Simulation summary

DFT (r2SCAN) run on ordered ScSbSe1.5Te1.5 [R3m] finished: computed direct gap E_g,dir = 0.649 eV
DFT (PBEsol) run on orthorhombic perovskite barium metatitanate finished: computed direct gap E_g,dir = 2.501 eV; vs expt.: BaTiO3 (tetragonal, P4mm): smallest direct gap 3.05 eV (single crystal, 298 K, from k^2 extrapolation, optical absorption edge)
HSEsol run on La4MgOS6 [P63mc] finished: computed direct gap E_g,dir = 3.850 eV
HSE06@PBE run on BiSbTe3, atomically thin sheet finished: computed direct gap E_g,dir = 1.446 eV
HSE06@PBE run on In6P5As [C222], -1.6% biaxial strain in the (001) plane finished: computed direct gap E_g,dir = 0.899 eV
DFT-LDA run on ZnSnPAs [I212121] finished: computed direct gap E_g,dir = 0.349 eV
PBE0@PBE run on ordered SnGe0.5Si1.5N4 [Pm], -1% biaxial strain in the (010) plane finished: computed direct gap E_g,dir = 4.021 eV
DFT (r2SCAN) run on SnHfSi2O8 [Pmmm] finished: computed direct gap E_g,dir = 2.396 eV